{"formula": "FeCo2Pt5", "sg": "Amm2", "xc": "r2SCAN", "theoretical band-gap energy [eV]": 0.00}
{"formula": "Cu2CdSiS2Se2", "sg": "C2", "xc": "HSE06", "theoretical band-gap energy [eV]": 1.89}
{"formula": "ordered Ge₀.₁₂₅Si₀.₈₇₅", "sg": "Cm", "case": "(010)-plane biaxial strain: -1.6%", "xc": "GFN1-xTB (tight binding)", "theoretical band-gap energy [eV]": 0.23}
{"formula": "Cd₂Ge₂As₃P", "sg": "C2", "xc": "r2SCAN", "theoretical band-gap energy [eV]": 0.35}
{"formula": "MnAs₂O₆", "sg": "P3̄1m", "case": "up-up-down spin configuration", "xc": "HSE06", "theoretical band-gap energy [eV]": 3.10}
{"formula": "Sr4Ti4O11", "sg": "Amm2", "xc": "HSE06", "theoretical band-gap energy [eV]": 0.00}
{"formula": "CuAgGeS3", "sg": "Cm", "xc": "HSE06", "theoretical band-gap energy [eV]": 0.66}
{"formula": "Pt3AgCu2Al2", "sg": "Pmmm", "xc": "HSE06", "theoretical band-gap energy [eV]": 0.00}
{"formula": "chalcopyrite CuAlTe₂", "case": "-0.8% uniaxial strain parallel to [100]", "lab value": "unstrained CuAlTe2 (chalcopyrite, I-42d): band gap 2.06 eV (300 K)", "xc": "LDA", "theoretical band-gap energy [eV]": 1.23}
{"formula": "Ba2PdS", "sg": "R-3m", "xc": "M05", "theoretical band-gap energy [eV]": 1.67}
{"formula": "EuRh₂", "sg": "Fd3̄m", "xc": "PBEsol", "theoretical band-gap energy [eV]": 0.00}
{"formula": "CaBeP₂Te₃Se₃", "sg": "P1", "xc": "M06-SX", "theoretical band-gap energy [eV]": 1.93}
{"formula": "CaAt2", "sg": "P-3m1", "case": "+1% biaxial strain in the (0001) plane", "xc": "HSE06+D3", "theoretical band-gap energy [eV]": 3.83}
{"formula": "In3GaAl2N6", "sg": "P1", "xc": "HSE06", "theoretical band-gap energy [eV]": 1.95}
{"formula": "BC₂V₆", "sg": "R3̄", "case": "(0001)-plane biaxial strain: +0.5%", "xc": "LDA", "theoretical band-gap energy [eV]": 0.00}
{"formula": "3R-NbS₂", "case": "under 4 GPa", "lab value": "NbS2 (2H, P63/mmc) at ambient pressure: band gap 0 eV (a metal, no gap)", "xc": "HSEsol", "theoretical band-gap energy [eV]": 0.00}